a-InGaZnO₄ (low density, 5.24 g/cc), In atom (bonded to 5 O; 3.79 Å from the defect) at interstitial H (charge -1; as a hydroxyl; nearest metals In at 2.6 Å, In at 2.6 Å, Ga at 2.7 Å, Ga at 2.8 Å and In at 2.8 Å) by HSE06 on r²SCAN geometries (remark: such values missed their lab check, which had only other elements; a learned potential made the glass; metals trap two of the electrons, and in HSE06 such forms are almost never as stable as charge +1) => QCC C_Q for In-115 233 MHz
the third intermediate in the aqueous cleavage of the Si-N bond of Si(NH2)3-NHSi(CH3)3 (a cluster model of SiCN) by water (helped by H3PO4), 3 further explicit waters, etchant at 1 mol/L, associative path; at this point: adduct by ωB97M-V/SMD//B3LYP-D4 => Si–N(leaving group) Wiberg bond index 0.86, q_IAO(central Si) 1.76 e, IAO atomic charge on the departing N atom -1.16 e, bond order (Wiberg) of the new Si–O linkage 0.78
second intermediate in the aqueous cleavage of the Ge-O bond of Ge(OH)2F-OGe(OH)3 (a cluster model of GeO2) by H2O2 (keeping its O-O bond), 3 further explicit waters, etchant at 1 mol/L, associative path; at this point: adduct by B3LYP-D4/C-PCM => Ge–O(leaving group) distance 1.958 Å
bare cubic TaN(100), distorted, reaction MoO2Cl2 → MoO2Cl* + Cl*, 1.54 nm² periodic slab, gas held at 10 Pa by transition-state theory on rev-vdW-DF2//r²SCAN+rVV10 (remark: this method missed its lab check on sticking probabilities; a higher saddle may lie on the way; a structure isn't fully relaxed; its electronic state is in doubt; the ideal slab's distortion is peculiar to this cell; the saddle may be that of another motion) => Arrhenius activation energy referenced to the adsorbed state at 250 °C 0.90 eV, lg(k/s⁻¹) for the reaction starting from the adsorbed state, 250 °C 4.1, base-10 logarithm of the per-site forward rate in s⁻¹ at 250 °C, assuming no reverse reaction 3.8
Ru(CH₂CHCHCH₂)(CO)₃/Ru(0001) by detailed balance with unit sticking on optB88-vdW//rev-vdW-DF2 (remark: the same calculation in rev-vdW-DF2 missed its lab check on binding energies) => log10(k_des/s⁻¹) at 200 °C -23.8, log10(k_des/s⁻¹) at 300 °C -16.2, log10(k_des/s⁻¹) at 400 °C -10.9
monoclinic zirconium oxide, In substituting for Zr (In(Zr)), N↑ − N↓ equivalent to 1 μB at q = 0 and 0 μB at q = -1 by HISS (remark: the same atoms are lower as another defect; from an extrapolated curve; such barriers missed their lab check, and real ones can be far lower) => Marcus barrier for electron capture in charge state 0 2.20 eV
otherwise H-covered (000-1) surface of 4H-SiC, reaction C2H5* → H* + C2H4(g) (β-hydride elimination; the group's β H atom goes to the C atom that bore the alkyl) at two neighbouring top atoms (C-C2H5 and C-H), A = 0.98 nm² per surface cell by ωB97M-V//r²SCAN+rVV10 with a CCSD(T) cluster correction (remark: not checked against measurements) => ΔE_rxn (separated products) 0.88 eV, reaction energy, final state = products on the surface before desorption 0.69 eV, desorption energy of the gaseous product 0.20 eV
V_O with 2 added F near the a-Al₂O₃/a-In₃GaZn₂O₈ interface, z = 0.6 Å into amorphous In₃GaZn₂O₈, with z = 0 at interface 2 by DFT-r2SCAN (remark: one site in one model; a lower structure may be missing; not checked against measurements) => E_reaction (passivation, F₂ reservoir) at EF = E_midgap of amorphous In₃GaZn₂O₈, negative for exothermic -7.23 eV, ΔE_rxn for passivation from 2 HF releasing H₂ (exothermic negative), at mid-gap EF of amorphous In₃GaZn₂O₈ -1.59 eV
bare NiSi(010) surface, indexed in Pnma with b as the shortest axis, reaction H2 → H* + H*, A = 1.13 nm² per cell by r²SCAN+rVV10 (remark: the slab has a lower form) => transition-state distance of the cleaved H-H bond 1.44 Å, TS imaginary frequency (lower bound) 789 cm-1, zero-point correction to the TS energy referenced to the separated reactants 0.03 eV
Ge (Fd-3m), in tension along [221], other stresses relaxed by RPBE (remark: not checked against measurements) => engineering tensile strain at peak stress 20 %
isolated Ru atom adsorbed on Cu(111) covered by two pseudomorphic Zn overlayers by r²SCAN+rVV10 (remark: the adatom is metastable, as it's lower once it enters or rearranges the surface; functionals disagree on its spin; the added element's arrangement is assumed) => shortest distance to an Zn atom at the most stable adsorption site 2.30 Å, elevation above the unadsorbed surface's outermost atom at the energetically lowest site 1.52 Å, net atomic charge from Bader analysis at the most stable site -0.40 e, abs(μ_spin) on the adatom (Hirshfeld, lowest site) 1.25 μB
interstitial O in non-crystalline In-Ga oxide of metal ratio In:Ga = 1:1, local structure when q = 0: peroxide unit, one O bound to Ga/In at 1.91/2.34 Å, the other to In/In at 2.13/2.28 Å, EC − EF = 0, energy referred to ½O₂ by DFT-HSE06 (remark: a learned potential made the glass; not checked against measurements, and a related check on crystals missed; one site in one model; includes a lasting rearrangement of the glass) => energy of formation for charge state 0 0.99 eV, energy of formation for charge state -2 -1.41 eV
Ga₂O₃ in the amorphous state, Ga atom (bonded to 5 O; 3.99 Å from the defect) at an O vacancy (charge 0; the missing O was bonded to 4 Ga; nearest metals Ga at 1.4 Å, Ga at 2.0 Å, Ga at 2.1 Å, Ga at 2.2 Å and Ga at 3.4 Å) by DFT-r2SCAN (remark: such values missed their lab check; a learned potential made the glass) => ⁷¹Ga quadrupolar coupling constant C_Q -23.3 MHz, asymmetry parameter η of the electric field gradient tensor 0.86
first intermediate in the aqueous cleavage of the Si-O bond of Si(OSiH3)2(OCH3)-OSiH3 (a cluster model of SiO2) by HF with H3O⁺, 3 further explicit waters, etchant at 1 mol/L, its parts already together, associative path; at this point: adduct by ωB97M-V/SMD//B3LYP-D4 => Si–O(leaving group) Wiberg bond index 0.68, q_IAO(central Si) 1.91 e, IAO atomic charge on the departing O atom -1.00 e, bond order (Wiberg) of the new Si–F linkage 0.49
amorphous gallium zinc oxide with an atomic Ga:Zn ratio of 2:1, O atom (bonded to 2 Ga and 1 Zn; 2.93 Å from the defect) at an O vacancy holding two H (charge +2; as one H on metal and a hydroxyl; the missing O was bonded to 3 Ga; nearest metals Ga at 1.6 Å, Ga at 2.0 Å, Ga at 2.3 Å, Zn at 3.1 Å and Ga at 3.2 Å) by HSE06 on r²SCAN geometries (remark: such values missed their lab check; a learned potential made the glass) => C_Q(¹⁷O) 6.04 MHz
amorphous indium zinc oxide with an atomic In:Zn ratio of 1:5, O atom (bonded to 1 In and 3 Zn; to 2 In and 3 Zn without the defect; 3.92 Å from the defect) at interstitial H (charge +1; as a hydroxyl; nearest metals Zn at 2.4 Å, Zn at 2.5 Å, Zn at 2.6 Å, Zn at 2.6 Å and Zn at 2.7 Å) by HSE06 on r²SCAN geometries (remark: such values missed their lab check; a learned potential made the glass; includes a lasting rearrangement of the glass) => C_Q(¹⁷O) 2.27 MHz
a-MoO₃ with 4.1 OH/nm² (Mo native oxide model), tetrakis(ethylmethylamido)hafnium adsorbed, 1.46 nm² periodic slab, gas held at 10 Pa by transition-state theory on HSE06-D3(BJ)//r²SCAN+rVV10 (remark: not checked against measurements; an electron probably moves on adsorption; one patch of a glass that a learned potential made) => log10 of the equilibrium fractional coverage by the intact molecule at 250 °C, ignoring reactions 0.0
pentamolybdenum trisilicide (I4/mcm), substitutional N (N_Si) in the off-centre configuration, Si at the 8h position by DFT-r2SCAN (remark: not checked against measurements) => ΔEf relative to the most stable N site (Mo-rich limit set by E_f = 0 for a native defect) 0.00 eV, ΔEf relative to the most stable N site (Si-rich limit set by E_f = 0 for a native defect) 1.66 eV, formation energy relative to the most stable N site, at the midpoint of the chemical potential range 0.57 eV
monoclinic HfO2 (P21/c), Nb on Hf's site next to a vacancy of O, on the O site with 3 Hf neighbours at a mean 2.08 Å, net spin 1 μB at charge -2 and 2 μB at charge -3, in a metastable form at charge -2 by HISS + one-dimensional multiphonon theory with HSE06 coupling (remark: a lower electronic state was found; the spin is unsure; the carrier changes its orbital on the way; such values missed their lab check badly, and real capture can be far faster) => direct MPE electron capture cross section at 300 K (initial charge -2) 2.6e-19 cm²
amorphous SiO₂ surface bearing 4.1 OH groups per nm², reaction O-H* + AlEt3 → O-AlEt2* + C2H6 (AlEt3 = triethylaluminium) at a full inhibitor layer of (dimethylamino)trimethylsilane (bound by SiMe3(NMe2) + H* → SiC3H9* + C2H7N; 2.8 per nm²), 1.45 nm² periodic slab, gas held at 10 Pa by transition-state theory on ωB97M-V//r²SCAN+rVV10 (remark: not checked against measurements; one patch of a glass that a learned potential made; the slab has a lower form; with estimated vibrations) => log₁₀ of the net reaction rate per surface site (s⁻¹) at 150 °C, side reactions ignored -14.1, log₁₀ of the net reaction rate per surface site (s⁻¹) at 250 °C, side reactions ignored -12.1, log₁₀ of the net reaction rate per surface site (s⁻¹) at 350 °C, side reactions ignored -10.7
In₃AlAs₄ (P-43m), Ti substituting for Al (Ti(Al)), ordered alloy by G0W0@r²SCAN + r²SCAN+rVV10 relaxation energies (remark: spin-orbit coupling matters here, and is left out; less sure for a partly filled d or f shell; not converged with the cell's size; not checked against measurements) => (+/0) thermodynamic transition level above the valence band edge 1.00 eV
NH₂/NH-terminated amorphous Si₃N₄ (4.3 NH₂/nm², 4.3 NH/nm²), p-toluidine adsorbed, A = 1.16 nm² per cell by transition-state theory on rev-vdW-DF2//r²SCAN+rVV10 (remark: not checked against measurements; one patch of a glass that a learned potential made; the slab has a lower form) => Arrhenius E_des for intact molecular desorption at 250 °C 0.71 eV, log10 k_des (k_des in s⁻¹) for desorption of the intact molecule at 150 °C 9.5, log10 k_des (k_des in s⁻¹) for desorption of the intact molecule at 250 °C 11.1, log10 k_des (k_des in s⁻¹) for desorption of the intact molecule at 350 °C 12.2, log10 k_des (k_des in s⁻¹) for desorption of the intact molecule at 450 °C 13.0
bare RuAl(110), surface Ru atom (bonded to 6 Al and 4 Ru, and to N of the adsorbate; 0.2 Å above the adsorbate-free surface's top heavy atom) beside reacted N2O (split into N2 (on Ru) and O (on Al and Ru)), coverage 1.00 per nm² by PBEsol ΔSCF on r²SCAN+rVV10 geometries (remark: its lab check passed, but had no case like this; other products may be lower) => ruthenium 3d5/2 core-electron binding energy shift (ΔCEBE) from the same level in the substrate 0.43 eV
O interstitial in amorphous In-Ga-Zn-O (In:Ga:Zn = 1:3:2), site relaxing to a peroxide at q = 0, with O–Ga = 1.87 Å and O–Zn = 2.07 Å on one O, O–In = 2.19 and 2.25 Å on the other by HSE06 (relaxed in HSE06) (remark: a learned potential made the glass; not checked against measurements, and a related check on crystals missed; the RPA puts such levels lower in energy; one site in one model) => (0/2−) thermodynamic transition level below the conduction band edge 1.32 eV